Within MACE-MPA-0 (machine-learned potential), Li2SiSe2S (Cmc21) is found to have a lowest zone-centre optic mode frequency (negative when imaginary) of 58.17 cm-1.
Ba2CuH6 (I4/mmm) was studied in SevenNet-0 (machine-learned potential), where its lowest zone-centre optic mode frequency (negative when imaginary) equals -713.6 cm-1.